Calculated properties

r²SCAN+U shifted to the HSE06 gap predicts that TbMn2O5 [Pbam] has a long-wavelength limit of the optical refractive index n∞ of 2.26, an ε∞ of 5.10, a n at 589 nm of 2.36, a birefringence Δn at long wavelengths of 0.168, a 589 nm birefringence of 0.183 and an Abbe number of 17.